Calculated properties

pristine Co(0001), reaction [C2H3O2]* + MoCl5 → Cl* + [C2H3O2]MoCl4* at a full inhibitor layer of acetic acid (bound by AcOH → C2H3O2* + ½ H2; 6.8 per nm²), simulation cell cross-section 1.47 nm²
functional: r²SCAN+rVV10
remark: an unconfirmed saddle
Bader partial charge on the reacting Co atom in the transition-state structure: 0.27 e
Bader partial charge on the reacting O atom in the transition-state structure: -1.25 e
Bader partial charge on the reacting Mo atom in the transition-state structure: 1.97 e
Bader partial charge on the reacting Cl atom in the transition-state structure: -0.56 e

bare CoO(100), ligand transfer O* + SF4 → O-SF3* + F*, which hands F to a top Co atom (originally bonded to 5 O), 1.42 nm² cell
functional: r²SCAN+rVV10
net Bader charge on the reacting Co atom at the saddle point: 1.38 e
net Bader charge on the reacting O atom at the saddle point: -1.24 e
net Bader charge on the reacting S atom at the saddle point: 2.21 e
net Bader charge on the reacting F atom at the saddle point: -0.69 e